Calculated properties

crystal	system	theory	remark	Δ‡G at 25 °C (greatest increase from the reactants or any preceding local minimum) [kJ mol⁻¹]
Si–As bond cleavage in SiF3–AsH2 (cluster model of As-doped Si) by aqueous HF2⁻	3 further explicit waters, etchant at 1 mol/L, an alternative to the lowest path found, associative path	r²SCAN-D4/SMD//B3LYP-D4	this method missed its lab check; rough, as a constrained structure stands in for a saddle	29.5